Calculated properties

low-density a-InGaZnO4 model with ρ = 4.75 g·cm⁻³, In atom (bonded to 5 O; 3.97 Å from the defect) at interstitial H (charge -1; as H on metal; nearest metals In at 1.9 Å, In at 1.9 Å, Ga at 3.2 Å, Ga at 3.2 Å and Zn at 3.3 Å)
functional: r²SCAN
remark: such values missed their lab check, which had only other elements; a learned potential made the glass; usually not the lowest form at this charge; includes a lasting rearrangement of the glass
¹¹⁵In quadrupolar coupling constant C_Q: -235 MHz
asymmetry parameter η of the electric field gradient tensor: 0.72